{"formula": "orthorhombic Ba6Au2Al", "sg": "Fmmm", "case": "neutral Vac_Ba (9-fold site), simulation box of 27 atoms", "xc": "r²SCAN", "density of states within about 0.4 eV of the Fermi level [states/eV per atom]": 0.858}
{"formula": "NbVMn2", "case": "slab cut parallel to the (110) plane, ~10 Å thick, outermost Mn replaced by Co", "xc": "HSE06", "density of states within about 0.2 eV of the Fermi level [states/eV per atom]": 0.371}
{"formula": "trigonal Sc3GeS2", "sg": "P-3m1", "case": "Ta_Sc (next to 6 S), Ta doping level: 8.33%", "xc": "r²SCAN", "remark": "doubtful: the cells may differ in a second way, such as a distortion that only some of them made, so their differences needn't come from the stated change", "mean distance from the doped site to its 6 nearest neighbours [Å]": 2.605}
{"formula": "tetragonal Ga2Al3As3Sb2", "sg": "I-4m2", "xc": "PET-MAD-S 1.6 (machine-learned potential)", "remark": "without LO-TO splitting", "highest zone-center phonon [cm⁻¹]": 363}
{"formula": "hexagonal Pt3In(0001) surface", "sg": "P6_3/mmc", "case": "t_film = 4.6 Å", "xc": "LDA", "density of states within about 0.2 eV of the Fermi level [states/eV per atom]": 1.081}
{"formula": "zinc-blende BP(110) surface", "case": "t_film = 19.2 Å", "xc": "r²SCAN", "electron affinity [eV]": 5.05}
{"formula": "monoclinic Sc6P3As2Sb", "sg": "C2/m", "case": "neutral Vac_Sc (next to 2 As, 3 P and 1 Sb), simulation box of 36 atoms", "xc": "LDA", "density of states within about 0.4 eV of the Fermi level [states/eV per atom]": 0.289}
{"formula": "cubic HfZr3N", "sg": "Pm-3m", "xc": "HSE06", "volume [Å³ per atom]": 18.7}
{"formula": "rhombohedral IrPt(10-11) surface", "sg": "R-3m", "case": "t_film = 9.5 Å", "xc": "r²SCAN", "density of states within about 0.2 eV of the Fermi level [states/eV per atom]": 1.350}
{"formula": "La2FeSnO6", "sg": "R-3", "case": "Y substituting for La, 1 in 6", "xc": "HSE06", "remark": "not the ground state", "substitution energy [eV]": 0.12}
{"formula": "monoclinic CsKSr2STe2", "sg": "Cm", "xc": "r²SCAN", "bulk modulus [GPa]": 18}
{"formula": "PtCu2", "sg": "I41/amd", "case": "(001) surface, 11.1 Å film", "xc": "HSE06", "remark": "doubtful: it includes the strain energy of another functional's geometry", "surface energy [J/m²]": 1.73}
{"formula": "hexagonal AuRhO2", "sg": "P6_3/mmc", "xc": "AK13", "calculated widest gap near the Fermi level [eV]": 0.857, "calculated gap between filled and empty levels [eV]": 0.857}
{"formula": "tetragonal LaTi2Rh2(100) surface", "sg": "I4/mmm", "case": "t_film = 8.5 Å", "xc": "TM", "remark": "doubtful: it includes the strain energy of another functional's geometry", "surface energy [J/m²]": 1.92}
{"formula": "cubic TiNbMo2", "sg": "Fm-3m", "xc": "PET-MAD-S 1.6 (machine-learned potential)", "remark": "without LO-TO splitting", "highest zone-center phonon [cm⁻¹]": 247}
{"formula": "TiS5", "sg": "Cmcm", "case": "sheet, 1 layer", "xc": "LDA", "work function [eV]": 5.31}
{"formula": "cubic ZrRhZnIn", "sg": "F-43m", "xc": "r²SCAN+SOC", "remark": "doubtful: it includes the strain energy of another functional's geometry", "formation energy [eV per atom]": -0.55}
{"formula": "rhombohedral Ag2Cu3(10-11) surface", "sg": "R-3m", "case": "t_film = 4.7 Å", "xc": "vdW-DF-cx", "density of states within about 0.2 eV of the Fermi level [states/eV per atom]": 0.260}
{"formula": "chalcopyrite CdGeP2", "sg": "I-42d", "case": "Re substituting for Cd, 1 in 10", "xc": "r²SCAN+D3(BJ)", "substitution energy [eV]": 1.82}
{"formula": "tetragonal Rb2RuCl4Br2(100) surface", "sg": "I4/mmm", "case": "t_film = 14.2 Å", "xc": "MACE-MPA-0 (machine-learned potential)", "surface energy [J/m²]": 0.09}
{"formula": "orthorhombic Ca3MgF8", "sg": "Immm", "xc": "PBEsol", "elastic Debye temperature [K]": 406.3}
{"formula": "Sc2TiZn3", "sg": "P4/mmm", "case": "(110) surface, 9.1 Å film", "xc": "PET-MAD-S 1.6 (machine-learned potential)", "surface energy [J/m²]": 1.60}
{"formula": "monoclinic BaCa3Al8", "sg": "Cm", "case": "In_Al (site 2 of 4), 1/24 substitution", "xc": "SG4", "remark": "doubtful: it includes the strain energy of another functional's geometry", "substitution energy [eV]": -0.04}
{"formula": "monoclinic Ge2Sb2SeTe4", "sg": "Cm", "case": "Cd_Sb (next to 2 Se and 4 Te), 1/8 substitution", "xc": "MACE-MPA-0 (machine-learned potential)", "substitution energy [eV]": -0.45}
{"formula": "orthorhombic Cs2LiPO4", "sg": "Cmc2_1", "case": "Na_Li, 1/4 substitution", "xc": "PET-OMat-S+D3(BJ) (machine-learned potential)", "substitution energy [eV]": 0.87}
{"formula": "Mg3CdTi4N8", "sg": "P1", "xc": "r²SCAN", "formation energy [eV per atom]": -1.37}
{"formula": "monoclinic Cd3ZnS3Te(010) surface", "sg": "Cm", "case": "t_film = 4.1 Å", "xc": "HSE06", "calculated smallest direct gap [eV]": 3.351}
{"formula": "monoclinic Au6Ag2In(010) surface", "sg": "C2/m", "case": "t_film = 6.3 Å", "xc": "HSE06", "calculated band gap [eV]": 0.00}
{"formula": "monoclinic ScIn3S6", "sg": "P2_1/m", "xc": "PBEsol", "transverse speed of sound in a polycrystal [km/s]": 2.439, "elastic Debye temperature [K]": 297.7}
{"formula": "Ag2SiSe3", "sg": "Cmc21", "xc": "LDA", "remark": "doubtful: it includes the strain energy of another functional's geometry", "formation energy [eV per atom]": -0.17}
{"formula": "tetragonal MgTiCu4In2", "sg": "P4/mmm", "case": "Hf_Ti, 1/4 substitution", "xc": "r²SCAN", "density of states within about 0.4 eV of the Fermi level [states/eV per atom]": 0.325}
{"formula": "tetragonal Ta2Pd", "sg": "P4/nmm", "xc": "PET-MAD-S 1.6 (machine-learned potential)", "volume [Å³ per atom]": 17.0}